MoAl₅ [No. 38] by PET-OMAD-S (machine-learned potential) → formation energy from the elements -0.09 eV/atom
Co₄Ni₆CuAg [No. 139] by MACE-MPA-0 (machine-learned potential) → V/N 11.6 Å³ per atom